- ZrO2(-111) (monoclinic, hydroxylated, bridging OH at 4.5 nm⁻²), surface Zr atom (bonded to 6 O, and to O of the adsorbate; 1.7 Å below the adsorbate-free surface's top heavy atom) beside intact adsorbed iPrOH, surface coverage 0.75 nm⁻²: r²SCAN on r²SCAN+rVV10 geometries (remark: a bond of the surface opens) Bader charge of Zr (ground state) 2.65 e, Bader charge of Zr (with the core hole, counting its charge) 2.70 e